crystal & method & remark & result \\
\hline
amorphous 51.5Al2O3·37.9TiO2·10.6HfO2 & r²SCAN & a learned potential made the glass & static dielectric constant 13.400 \\
amorphous 71.3ZnO·9.8Ga2O3·13.8SiO2·5.2In2O3 & r2SCAN+rVV10 & a learned potential made the glass & density 5.247 g/cm³; Young's modulus 93.188 GPa; mean coordination of the cations 4.348; mean bond length 1.947 Å; formation energy -1.892 eV/atom \\